Compound; Symmetry; Functional; Compression modulus [GPa]
orthorhombic Mo2Ta3; Fmmm; EAM (force field); 218